the Ti3Ni5 (110) surface (space group P4/mmm) (d_slab = 10.8 Å) was studied in DFT-PBEsol, where its electron work function equals 4.39 eV.

A neutral mercury-site vacancy in mercury pyroantimonate pyrochlore (supercell of 44 atoms) was studied in DFT (LDA) (remark: doubtful: a missing or small moment may come from starting with too little spin, or none), where its calculated highest occupied to lowest unoccupied eigenvalue gap equals 0.000 eV.

Ni4Cu3Al7 (space group Amm2) was studied in GAM, where its electronic DOS in a window of about ±0.4 eV centered on the Fermi energy equals 0.273 states/eV per atom.

A substitutional zinc impurity at the vanadium site in MgVO3 (space group Cmcm) (x_Zn = 25%) was studied in DFT-HSE06 (remark: doubtful), where its calculated widest band gap in the vicinity of the Fermi level equals 2.506 eV.

A neutral P-on-Te antisite in UPTe (space group I4/mmm) (30-atom cell) was studied in DFT-PBEsol, where its average outward displacement of the defect's nearest neighbors equals -0.016 Å and its largest displacement of a host atom equals 0.123 Å.

the Ta8Pd (100) surface (space group I4/mmm) (d_slab = 9.6 Å) was studied in DFT-HSE06 (remark: doubtful: it includes the strain energy of another functional's geometry), where its surface energy per unit area equals 3.31 J m⁻².

the GaAl3BAs5 (100) surface (space group Imm2) (d_slab = 7.7 Å) was studied in PET-OMat-S (machine-learned potential), where its surface energy per unit area equals 0.63 J m⁻².

The (110) surface of WMoPd4 (space group P4/mmm) (7.7 Å film) was studied in PET-OMat-S (machine-learned potential), where its surface energy per unit area equals 2.04 J m⁻².

Na2GaBO4 (space group I-4) was studied in MACE-MPA-0 (machine-learned potential), where its E_form equals -2.14 eV/atom.

Within r2SCAN+SOC, Ge5SiC (space group Imm2) is found to have an E_form of 0.32 eV/atom.

Ta2WMo3N4 (space group P4mm) was studied in MACE-MPA-0 (machine-learned potential), where its volume equals 11.7 A^3/atom.

Within MACE-MPA-0 (machine-learned potential), a neutral Ni vacancy (4-fold site) in CoNi5S8 (space group I-4m2) (28-atom cell, from the pure elements) is found to have a defect formation enthalpy ΔH_f of 1.32 eV.

MgTiNi (space group P4/nmm) was studied in TM, where its electronic DOS in a window of about ±0.2 eV centered on the Fermi energy equals 0.871 states/eV per atom.

HgZn3Se2Te2 (space group R3m) was studied in MACE-MPA-0 (machine-learned potential), where its B_0 equals 44 GPa.

rock-salt HfN (space group Fm-3m) was studied in DFT-PBEsol, where its electronic DOS in a window of about ±0.4 eV centered on the Fermi energy equals 0.280 states/eV per atom.

Within r2SCAN+SOC, neutral interstitial lanthanum in LaHf2Ir2 (space group I4/mmm) (25-atom host supercell, chemical potentials taken from the elemental phases) (remark: doubtful: it includes the strain energy of another functional's geometry) is found to have a defect formation enthalpy ΔH_f of 3.18 eV.